DFT results

H$_{2}$CdGeO$_{4}$ (space group Pm); PBE+D3(BJ); electron effective mass m*: 0.26 m0
Ti$_{3}$ZrGe$_{4}$Si$_{4}$ (space group C2), -0.5% uniaxial strain along [001]; r²SCAN; calculated E$_{gap}$: 0.00 eV